Computed values

Compound; Space group; Case; Method; Density of states within about 0.2 eV of the Fermi level [states/eV per atom]
SnCuNa2Cl6; R3, No. 146; external pressure of 2 GPa; LAK; 0.208